Computed values

Crystal, System, Theory, Remark, Result
amorphous phase of In-Ga-Zn-O with 3:1:2 cation stoichiometry, "random O atom, undefected", r²SCAN with half a core hole, such values missed their lab check; a learned potential made the glass, "normalized first moment of the O K-edge absorption spectrum over 528–548 eV (1 eV broadening, calibrated to the measured ZnO peak, 32-site average) 538.65 eV; normalized first moment of the O K-edge XAS over 528–548 eV (1 eV broadening, energy axis aligned to the experimental ZnO peak, lowest of 32 sites) 538.26 eV; centroid energy E_c of the O K-edge X-ray absorption spectrum (integration window 528–548 eV, 1 eV broadening, measured ZnO peak as energy calibrant, largest value for 32 sites) 539.39 eV; 1σ spread of the O K-edge absorption centroid over 32 sites 0.27 eV; intensity-weighted mean energy of O K-edge absorption in the 528–548 eV range, averaged over the 4 sites where the absorber bonds to 3 In, with spectra broadened by 1 eV and calibrated to the measured peak of ZnO 538.53 eV; center of gravity of the O K-edge absorption between 528 and 548 eV, averaged over the 8 sites with 3 In and 1 Zn nearest neighbors (1 eV broadening, calibrated against the experimental ZnO peak) 538.50 eV"
amorphous phase of In-Ga-Zn-O with 2:2:1 cation stoichiometry, "random O atom, undefected", r²SCAN with a full core hole, such values missed their lab check; a learned potential made the glass, "center of gravity of the O K-edge absorption between 528 and 548 eV, averaged over the 7 sites with 2 In and 1 Ga nearest neighbors (1 eV broadening, calibrated against the experimental ZnO peak) 538.28 eV; center of gravity of the O K-edge absorption between 528 and 548 eV, averaged over the 3 sites with 3 In and 1 Zn nearest neighbors (1 eV broadening, calibrated against the experimental ZnO peak) 538.51 eV; center of gravity of the O K-edge absorption between 528 and 548 eV, averaged over the 4 sites with 1 In and 2 Ga nearest neighbors (1 eV broadening, calibrated against the experimental ZnO peak) 538.50 eV; center of gravity of the O K-edge absorption from 528 to 548 eV (mean of the 6 sites coordinated to 1 In, 1 Ga and 1 Zn, with 1 eV broadening, energy scale calibrated to the measured ZnO peak) 538.46 eV"
non-crystalline In-Ga oxide of metal composition In:Ga = 1:1, hydroxyl's O at interstitial H (charge +1), LAK with a full core hole on r²SCAN geometries, such values missed their lab check; a learned potential made the glass; some sites include a lasting rearrangement of the glass, "intensity-weighted mean energy of O K-edge absorption in the 528–548 eV range, averaged over the 3 sites where the absorber bonds to 2 In, with spectra broadened by 1 eV and calibrated to the measured peak of ZnO 539.35 eV; center of gravity of the O K-edge absorption between 528 and 548 eV, averaged over the 5 sites with 2 In and 1 Ga nearest neighbors (1 eV broadening, calibrated against the experimental ZnO peak) 539.62 eV; intensity-weighted mean energy of O K-edge absorption in the 528–548 eV range, averaged over the 3 sites where the absorber bonds to 3 In, with spectra broadened by 1 eV and calibrated to the measured peak of ZnO 539.03 eV; center of gravity of the O K-edge absorption between 528 and 548 eV, averaged over the 4 sites with 1 In and 1 Ga nearest neighbors (1 eV broadening, calibrated against the experimental ZnO peak) 539.70 eV; ΔE_onset at the O K absorption edge (same atom, with defect minus without), mean over 16 sites 1.98 eV; minimum signed shift among 16 sites of the O K-edge NEXAFS onset from that of the same atom in the defect-free cell 1.27 eV"
amorphous phase of In-Ga-Zn-O with 2:1:1 cation stoichiometry, "random O atom, undefected", LAK with a full core hole on r²SCAN geometries, such values missed their lab check; a learned potential made the glass, "intensity-weighted mean energy of O K-edge absorption in the 528–548 eV range, averaged over the 5 sites where the absorber bonds to 4 In, with spectra broadened by 1 eV and calibrated to the measured peak of ZnO 538.25 eV; center of gravity of the O K-edge absorption between 528 and 548 eV, averaged over the 3 sites with 1 In and 2 Ga nearest neighbors (1 eV broadening, calibrated against the experimental ZnO peak) 538.61 eV"